DFT results

[PBEsol + Landauer transport] fcc Cu(111) / 4 atomic planes of Mo2N (fcc metal with ordered N in half of its octahedral holes)(001) / fcc Cu(111) junction, bottom-up layer order, 10:3:10 surface meshes in the common cell, largest strain 2%, in-plane misorientation of close-packed rows 14° between layers 1 and 2 and 14° between layers 2 and 3, twinned electrodes (remark: the same calculation in r2SCAN missed its lab check on sharp joins of pure metals; an idealized interface): RA product = 2.43 fΩ m², electron reflection coefficient R (mean) = 73.0 %, conductance per area from the Landauer formula = 0.3001 ×10¹⁵ S/m²
[PBEsol + Landauer transport] 70.5° [110] (0 0 1)/(-2 2 1) asymmetric tilt grain boundary in CsCl-type NiAl (remark: the same calculation in r2SCAN missed its lab check on pure metals' clean boundaries): RA product = 0.693 fΩ m², R̄ (incident from (0 0 1) grain) = 39.4 %, R̄ (incident from (-2 2 1) grain) = 43.7 %, conductance per area from the Landauer formula = 0.5994 ×10¹⁵ S/m²